First-principles data

| Compound | Space group | Method | Result |
|---|---|---|---|
| triclinic AgSn₄P₆O₂₄ | No. 2 | r2SCAN | square root of the per-axis mean-square displacement (MSD) of Ag at 0 K 0.043 Å; square root of the per-axis mean-square displacement (MSD) of Sn at 0 K 0.032 Å; square root of the per-axis mean-square displacement (MSD) of P at 0 K 0.040 Å; square root of the per-axis mean-square displacement (MSD) of O at 0 K 0.061 Å |
| orthorhombic SrAlO₄B | No. 56 | r2SCAN | square root of the per-axis mean-square displacement (MSD) of Sr at 0 K 0.043 Å; square root of the per-axis mean-square displacement (MSD) of Al at 0 K 0.045 Å; square root of the per-axis mean-square displacement (MSD) of B at 0 K 0.053 Å; square root of the per-axis mean-square displacement (MSD) of O at 0 K 0.060 Å |
| CaAg2 | Imma | r2SCAN | square root of the per-axis mean-square displacement (MSD) of Ca at 0 K 0.057 Å; square root of the per-axis mean-square displacement (MSD) of Ag at 0 K 0.046 Å |
| Sr5Ga2N4 | Cmce | r2SCAN | square root of the per-axis mean-square displacement (MSD) of Sr at 0 K 0.043 Å; square root of the per-axis mean-square displacement (MSD) of Ga at 0 K 0.046 Å; square root of the per-axis mean-square displacement (MSD) of N at 0 K 0.061 Å |